{"formula": "layer of adsorbed CH₃O on Si-terminated C49 TiSi₂(021) (lattice parameters a < c < b)", "case": "periodic surface cell of 1.36 square nanometres", "xc": "optB88-vdW//rev-vdW-DF2", "remark": "not checked against measurements; the surface itself rearranges", "integral formation energy per adsorbate at 8.8 nm⁻² coverage, vs. CH₄(g), H₂O(g) and H₂(g) [eV]": -0.06, "integral formation energy per adsorbate at 9.6 nm⁻² coverage, vs. CH₄(g), H₂O(g) and H₂(g) [eV]": 0.01}
{"formula": "CH₂CHCHCH₂* + O* → CH₂CHCHCH* + OH* on Rh(111)", "xc": "RPBE//rev-vdW-DF2", "remark": "not checked against measurements", "energy of reaction with all species adsorbed separately [eV]": 0.34}
{"formula": "4H-silicon carbide", "case": "chlorine at the carbon position neighboring magnesium at the silicon position, 4H polytype, charge -1, C1 symmetry, atom: the defect's Mg, with 3 C and 1 Cl as neighbours", "xc": "DFT (r2SCAN)", "Einstein frequency along the stiffest axis (all other atoms fixed) [cm⁻¹]": 453, "ν̃_E (intermediate-stiffness axis, all other atoms fixed) [cm⁻¹]": 442, "ν̃_E (softest axis, all other atoms fixed) [cm⁻¹]": 354}
{"formula": "gaseous CFCl2", "case": "name: dichlorofluoromethyl radical", "xc": "binary-encounter-Bethe (BEB) theory on Hartree-Fock orbitals with an ωB97M-V threshold", "peak total electron-impact ionisation cross-section [Å²]": 8.27}